When monoclinic Hg1 Nb2 O6 [C2/m] is calculated with r2SCAN, the average volume of mercury atoms by Bader partitioning is 18.3 Å^3, the average volume of niobium atoms by Bader partitioning is 9.6 Å^3 and the average volume of oxygen atoms by Bader partitioning is 14.2 Å^3. We ran r²SCAN+rVV10 on tetragonal Bi1 F1 Pb1 S2 [P4/nmm] and found that its average volume of lead atoms by Bader partitioning is 21.0 Å^3, its average volume of bismuth atoms by Bader partitioning is 23.0 Å^3, its average volume of sulfur atoms by Bader partitioning is 27.8 Å^3 and its average volume of fluorine atoms by Bader partitioning is 12.7 Å^3. When hexagonal Pd6 Si4 Y1 [P6̄m2] is calculated with r2SCAN, the average volume of yttrium atoms by Bader partitioning is 14.8 Å^3, the average volume of palladium atoms by Bader partitioning is 17.1 Å^3 and the average volume of silicon atoms by Bader partitioning is 12.7 Å^3. When orthorhombic Ag1 Bi1 Pd1 Se3 [P2₁2₁2₁] is calculated with r²SCAN+rVV10, the average volume of silver atoms by Bader partitioning is 20.0 Å^3, the average volume of bismuth atoms by Bader partitioning is 24.4 Å^3, the average volume of palladium atoms by Bader partitioning is 19.6 Å^3 and the average volume of selenium atoms by Bader partitioning is 25.7 Å^3. When orthorhombic Al1 Br8 Nb1 [Cmcm] is calculated with r²SCAN+rVV10, the average volume of aluminum atoms by Bader partitioning is 5.3 Å^3, the average volume of niobium atoms by Bader partitioning is 12.5 Å^3 and the average volume of bromine atoms by Bader partitioning is 37.2 Å^3. We ran r2SCAN on PtAg6Au5 [C2/m] and found that its average volume of platinum atoms by Bader partitioning is 18.5 Å^3, its average volume of silver atoms by Bader partitioning is 15.9 Å^3 and its average volume of gold atoms by Bader partitioning is 18.3 Å^3. We ran r2SCAN on orthorhombic Bi1 O8 Sc2 Ta1 [Cmmm] and found that its average volume of bismuth atoms by Bader partitioning is 12.7 Å^3, its average volume of scandium atoms by Bader partitioning is 8.4 Å^3, its average volume of tantalum atoms by Bader partitioning is 9.1 Å^3 and its average volume of oxygen atoms by Bader partitioning is 13.7 Å^3. We ran r2SCAN on monoclinic Al2 S2 Se2 Zn1 [C2] and found that its average volume of zinc atoms by Bader partitioning is 14.0 Å^3, its average volume of aluminum atoms by Bader partitioning is 5.7 Å^3, its average volume of selenium atoms by Bader partitioning is 34.7 Å^3 and its average volume of sulfur atoms by Bader partitioning is 31.4 Å^3. We ran r2SCAN on rhombohedral La1 Pt5 Sb1 [R3̄] and found that its average volume of lanthanum atoms by Bader partitioning is 19.2 Å^3, its average volume of platinum atoms by Bader partitioning is 19.0 Å^3 and its average volume of antimony atoms by Bader partitioning is 17.7 Å^3. When triclinic calcium magnesium diphosphate [P1̄] is calculated with r2SCAN, the average volume of calcium atoms by Bader partitioning is 12.3 Å^3, the average volume of magnesium atoms by Bader partitioning is 4.9 Å^3, the average volume of phosphorus atoms by Bader partitioning is 2.7 Å^3 and the average volume of oxygen atoms by Bader partitioning is 14.8 Å^3. We ran r2SCAN on orthorhombic Ag1 F8 Li2 Zn1 [Cmmm] and found that its average volume of lithium atoms by Bader partitioning is 3.0 Å^3, its average volume of silver atoms by Bader partitioning is 11.5 Å^3, its average volume of zinc atoms by Bader partitioning is 8.4 Å^3 and its average volume of fluorine atoms by Bader partitioning is 13.5 Å^3. When FeRh5Zn4 [P4/mmm] is calculated with r2SCAN, the average volume of iron atoms by Bader partitioning is 9.9 Å^3, the average volume of rhodium atoms by Bader partitioning is 16.2 Å^3 and the average volume of zinc atoms by Bader partitioning is 10.5 Å^3.